Calculated properties

According to DFT-PBEsol, CePd2Al3In5 (No. 8) ((100) plane strained biaxially by +1.5%) has a volume of 21 Å³ per atom.

According to r2SCAN+D3(BJ), C2HgN2O2 (No. 12) has a volume of 15 Å³ per atom.

At the CHGNet 0.3.0 (machine-learned potential) level, CrB-type ScSi (No. 63) (under an applied pressure of 8 GPa) (remark: doubtful: it relaxed to a cell whose proportions differ from the given one's by over 8%) shows a volume of 17 Å³ per atom.

At the DFT-PBEsol level, Fe8Ag (No. 139) (spin-unpolarized) shows a volume of 11 Å³ per atom.

At the SevenNet-0+D3(BJ) (machine-learned potential) level, ScInS3 (No. 10) shows a volume of 25 Å³ per atom.

At the DFT-r2SCAN level, AuHg2AlS4 (No. 121) shows a volume of 23 Å³ per atom.

According to HISS+SOC, Zr3Au2 (No. 139) has a volume of 21 Å³ per atom.

According to PET-OMat-S (machine-learned potential), NbTa2Fe3 (No. 123) has a volume of 14 Å³ per atom.